Calculated properties

Ag2PF8 (C2/m, no. 12); OFR2 (remark: doubtful: it includes the strain energy of another functional's geometry); formation energy from the elements -1.9 eV atom⁻¹
BaGeS2O8 (R-3m); WC (remark: doubtful: it includes the strain energy of another functional's geometry); formation energy from the elements -1.8 eV atom⁻¹
SrPt2GaAl (I-4m2, no. 119); r2SCAN+rVV10 (remark: doubtful: it includes the strain energy of another functional's geometry); formation energy from the elements -1.0 eV atom⁻¹
Mg2V3O8 (C2/m, no. 12); HSE06 hybrid DFT (remark: doubtful: it includes the strain energy of another functional's geometry); formation energy from the elements -2.7 eV atom⁻¹
KLiCdS2 (C2/m, no. 12); r2SCAN meta-GGA; formation energy from the elements -1.2 eV atom⁻¹
CaMgGa2Al (I-4m2, no. 119); optB88-vdW; formation energy from the elements -0.4 eV atom⁻¹
TiHf5NiPt (Pmm2); GGA-PBEsol; formation energy from the elements -0.3 eV atom⁻¹
MgScTa (I4mm, no. 107); MS2; formation energy from the elements 0.1 eV atom⁻¹